AlInCu2Pt2Ti2 in P-4m2, No. 115, Hf-for-Ti substitution (HfTi) (14-fold site), 1 in 8
functional: BEEF-vdW
electronic DOS in a window of about ±0.4 eV centered on the Fermi energy: 0.464 states/eV per atom